Calculated properties

YAG (Y3Al5O12) (Ia-3d), Re on Al's site, on the 16a site with 6 O neighbours at a mean 1.92 Å; HSE; minimum Re–O interatomic distance in charge state +4 1.86 angstrom; displacement of Re from the lattice site in charge state +4 0.00 angstrom; minimum Re–O interatomic distance in charge state +3 1.89 angstrom; displacement of Re from the lattice site in charge state +3 0.00 angstrom; minimum Re–O interatomic distance in charge state +2 1.93 angstrom; displacement of Re from the lattice site in charge state +2 0.00 angstrom